Simulation summary

Formula & Symmetry & Theory & Color coordinate L* & CIELAB red-green coordinate a* & Yellowness (b*) & Colour coordinate C* (CIELAB) \\
\hline
Fe3Mg4Yb4H22 & P-43m & r²SCAN & 47 & 2 & -2 & 3 \\
Y5SnTe4 & I4/m & r²SCAN+rVV10 & 64 & -4 & 4 & 6 \\
Ga3Pd4Mg & R3 & r²SCAN & 79 & 1 & 2 & 2 \\
BiPtSr & P-6m2 & r²SCAN+rVV10 & 67 & -1 & -10 & 10 \\
Mn4VNb3 & P4/mmm & r²SCAN & 81 & 0.00 & 0.00 & 0.00 \\
SnMg14Sb & P-6m2 & r²SCAN & 94 & -1 & 0.00 & 1 \\
Au7Pd2Ca3 & R-3m & r²SCAN & 79 & 2 & 0.00 & 2 \\
Al5Mn2Nb & I4/mmm & r²SCAN & 77 & 1 & 1 & 2 \\